r2SCAN+rVV10 run on Si(100)-(2×1), with one H on each dimer atom, etch step F2(g) → F (on a further Si) + F (on a further Si), with the surface's Si-Si parted (the first reaction of F2 near the C-Si dimer bond of (*Si)2(*SiH)CH; C in place of the reacting Si atom), 1.18 nm² cell finished: out-of-plane dipole change per cell with the reaction products still adsorbed (relative to the surface before reaction, positive outwards) = -0.22 e Å